First-principles data

r2SCAN with HSE06 band edges run on film of Os on Si(110) finished: n-type Schottky barrier height = 0.267 eV, p-type Schottky barrier height = 0.852 eV [measured: Os on Si: Schottky barrier for electrons = 0.7 eV (300 K, n-type; average where reported values spread)]
r2SCAN+rVV10 with HSE06 band edges run on α-Ga(111) on top of cubic InAs(110) (remark: this method failed a lab check: a barrier's change between two metals on one substrate) finished: n-type Schottky barrier height = -0.185 eV, p-type Schottky barrier height = 0.476 eV